crystal  symmetry  functional  calculated least direct gap [eV]
B5C3N4  R-3m, no. 166  DFT-HSE06  2.18